DFT results

With r2SCAN and r2SCAN+rVV10, we obtain for CaB2N2H10 (C2) (remark: signs depend on the cell's orientation) an electronic contribution to the electro-optic coefficient r22 of -0.19 pm/V, an electronic contribution to the electro-optic coefficient r61 of -0.04 pm/V, an electronic contribution to the electro-optic coefficient r12 of -0.04 pm/V, an electronic contribution to the electro-optic coefficient r63 of 0.11 pm/V, an electronic contribution to the electro-optic coefficient r41 of 0.12 pm/V and an electronic contribution to the electro-optic coefficient r43 of 0.18 pm/V.
With DFT (r2SCAN), we obtain for HfZrON2 (I4mm) (remark: signs depend on the cell's orientation) an electronic contribution to the electro-optic coefficient r51 of -0.49 pm/V, an electronic contribution to the electro-optic coefficient r33 of 0.53 pm/V and an electronic contribution to the electro-optic coefficient r13 of -0.35 pm/V.
With DFT (r2SCAN), we obtain for MgBeSi2As4 (I-4) (remark: signs depend on the cell's orientation) an electronic contribution to the electro-optic coefficient r63 of 2.24 pm/V, an electronic contribution to the electro-optic coefficient r41 of 2.14 pm/V, an electronic contribution to the electro-optic coefficient r13 of -0.46 pm/V and an electronic contribution to the electro-optic coefficient r51 of -0.44 pm/V.
Calculations on KBiP2Se6 (P2_1) with r2SCAN and r2SCAN+rVV10 (remark: signs depend on the cell's orientation) yield an electronic contribution to the electro-optic coefficient r22 of -4.30 pm/V, an electronic contribution to the electro-optic coefficient r12 of -0.57 pm/V, an electronic contribution to the electro-optic coefficient r61 of -0.51 pm/V, an electronic contribution to the electro-optic coefficient r52 of 0.44 pm/V, an electronic contribution to the electro-optic coefficient r41 of 0.41 pm/V and an electronic contribution to the electro-optic coefficient r43 of 0.31 pm/V.